First-principles data

formula & symmetry & case & functional & remark & γ$_{surf}$ [J/m^2] \\
\hline
HfZrSiGe & Pmn2$_{1}$ & (1 0 0)-oriented surface, thickness t = 5.7 Å & PBEsol & - & 1.9 \\
KAgTe & P4/nmm & (1 0 0)-oriented surface, thickness t = 11.8 Å & PBE+D3(BJ) & doubtful: it includes the strain energy of another functional's geometry & 0.5 \\
La2PtAuAl6 & Cm & (010) surface, 4.3 Å film & PBEsol & - & 1.4 \\
CoCu$_{2}$ & P-3m1 & (0001)-oriented surface, thickness t = 6.3 Å & MEAM (force field) & - & 1.2 \\
TaNbRu$_{2}$ & P4/mmm & (1 1 0)-oriented surface, thickness t = 4.3 Å & r2SCAN & - & 2.5 \\
ilmenite-type magnesium metastannate & R-3 & (11-20)-oriented surface, thickness t = 10.5 Å & LDA & - & 1.8 \\
rubidium bromide & Pm-3m & (1 1 0)-oriented surface, thickness t = 16.8 Å & PBE+D3(BJ) & doubtful: it includes the strain energy of another functional's geometry & 0.3 \\
B2 YRh & - & (1 1 0)-oriented surface, thickness t = 9.6 Å & PET-MAD-S 1.6 (machine-learned potential) & - & 1.4 \\